Calculated properties

Calculations on the (100) surface of AcPb3 in Pm-3m with r2SCAN yield a surface energy per unit area of 0.61 J m⁻².